Simulation summary

Compound & Symmetry & Case & Method & Result \\
\hline
tetragonal Zn$_{2}$Mn$_{3}$O$_{5}$ & I4/mmm & - & DFT-PBEsol & magnetic moment 1.4 μB per atom \\
Cu6CSe & P-6m2 & at 12 GPa & SCAN & density of states within about 0.2 eV of the Fermi level 0.176 states/eV per atom \\